DFT results

GeMg2Se3 in P-3m1, (11-20) face, 3.9 Å film by GGA-PBE => ionization potential 5.65 eV
zincblende tin carbide in F-43m, (110) face, 3.6 Å film, hydrogen-capped by r²SCAN => electron affinity 1.86 eV
Fe2Co3ZnO8 in Imm2 by RPBE (remark: doubtful: it includes the strain energy of another functional's geometry) => formation energy -0.92 eV per atom
Ti3SnS8 in P-3m1, ultrathin sheet, 1 layer by PBE+D3(BJ) => formation energy -1.05 eV per atom
HfSiZrTiO8 in Pmm2 by GGA-PBE => mean distance from Si to its 5 nearest neighbours 1.784 Å
GaAl3B2AsP5 in Cm by GGA-PBE => density 3.111 g/cm³, mean distance to the nearest neighbour 2.162 Å, lattice constant a 13.81 Å, lattice constant b 3.652 Å, lattice constant c 8.806 Å, β of the conventional cell 105.0 °
Li2Sb2Se3S in Pm by HSE => calculated band gap 0.34 eV
tellurium, (001) thin film, about 10 Å thick, with S for the outermost Te by PBE+SOC (remark: doubtful) => density of states within about 0.2 eV of the Fermi level 1.023 states/eV per atom
ordered In0.75Ga0.25P in P1, neutral indium vacancy (site 2 of 3), 32-atom cell by HSE (remark: doubtful) => net spin moment of the cell 0.000 μB, largest spin moment on one atom 0.000 μB
rocksalt lead selenide, (001) face, 15.5 Å film by GGA-PBE => mean distance to the nearest neighbour 2.972 Å, distance between the film's outermost nuclei 12.29 Å, shortest distance between two atoms 2.917 Å
MgZnO2 in R-3m by HSEsol => calculated widest gap near the Fermi level 4.343 eV, calculated gap between filled and empty levels 4.343 eV [lab value: Mg0.5Zn0.5O (alloy): band gap = 4.5 eV (film, metastable solid solution)]
layered hexagonal aluminum nitride in P63/mmc, (0001) face, 12.6 Å film by DFT-LDA => electron affinity 2.30 eV [lab value: AlN (phase not stated): electron affinity = 1.9 eV (clean surface, approximate)]
Co2AlPb2 in P-3m1 by DFT-LDA => lowest optical phonon at the zone centre (negative if imaginary) 65.08 cm⁻¹
ZrMoPt4Si6 in Pm, neutral platinum self-interstitial, 24-atom cell by GGA-PBEsol => density of states within about 0.4 eV of the Fermi level 0.303 states/eV per atom
Pb4Hf2Sb2O13 in Imm2 by SevenNet-l3i5 (machine-learned potential) => volume 14.8 Å³ per atom
Ta2VC3 in I4/mmm by GGA-PBE => density of states within about 0.4 eV of the Fermi level 0.421 states/eV per atom